Simulation summary

Zr2HfCa3As6 in C2/m, #12
functional: r²SCAN
resistivity times mean free path along worst axis: 85.4 ×10⁻¹⁶ Ω m²

La8Rh2Ir3 in C2/m
functional: r²SCAN
resistivity times mean free path along worst axis: 34.8 ×10⁻¹⁶ Ω m²

Sc4CaSe5 in C2/m, #12
functional: r²SCAN
resistivity times mean free path along worst axis: 37.8 ×10⁻¹⁶ Ω m²

RuNiBaAs2 in I-4m2, #119
functional: r²SCAN
resistivity times mean free path along worst axis: 25.9 ×10⁻¹⁶ Ω m²
spin polarisation of current: 2 %

TiZr6As2 in P-62m, #189
functional: r²SCAN
resistivity times mean free path along worst axis: 59.5 ×10⁻¹⁶ Ω m²

Ta2NbTe6 in C2/m
functional: r2SCAN+rVV10
resistivity times mean free path along worst axis: 96.0 ×10⁻¹⁶ Ω m²

PdNi3Ti2HfAs4 in Pm, #6
functional: r²SCAN
resistivity times mean free path along worst axis: 226 ×10⁻¹⁶ Ω m²

Y4GeAsS2 in P2/m, #10
functional: r²SCAN
resistivity times mean free path along worst axis: 26.5 ×10⁻¹⁶ Ω m²

Zn6Ca2Si3 in P-62m, #189
functional: r²SCAN
resistivity times mean free path along worst axis: 54.1 ×10⁻¹⁶ Ω m²

NbTaSc2Ge2 in P-4m2, #115
functional: r²SCAN
resistivity times mean free path along worst axis: 30.4 ×10⁻¹⁶ Ω m²
spin polarisation of current: 28 %

GaAuZr2 in P4/mmm, #123
functional: r²SCAN
resistivity times mean free path along worst axis: 17.2 ×10⁻¹⁶ Ω m²
spin polarisation of current: -10 %

Ga3Ba in P6_3/mmc, #194
functional: r²SCAN
resistivity times mean free path along worst axis: 33.0 ×10⁻¹⁶ Ω m²

IrCaGeSi2 in I4mm, #107
functional: r²SCAN
resistivity times mean free path along worst axis: 18.7 ×10⁻¹⁶ Ω m²

Zn11Au4Ag9 in Cmmm, #65
functional: r²SCAN
resistivity times mean free path along worst axis: 16.8 ×10⁻¹⁶ Ω m²

SnGa2Mg5 in I4/mcm, #140
functional: r²SCAN
resistivity times mean free path along worst axis: 16.7 ×10⁻¹⁶ Ω m²

Eu3LaSi4 in Pmm2, #25
functional: r²SCAN
resistivity times mean free path along worst axis: 86.6 ×10⁻¹⁶ Ω m²
spin polarisation of current: 31 %